First-principles data

Ge4SOSeTe (Pm) | MS2 (remark: doubtful) | hole mass (harmonic mean over directions) 1.292 m_e
VN (P63/mmc), (11-20) surface, 4.1 Å film | DFT-PBE | mean distance to the nearest neighbour 1.935 Å | distance between the film's outermost nuclei 2.708 Å | shortest distance between two atoms 1.882 Å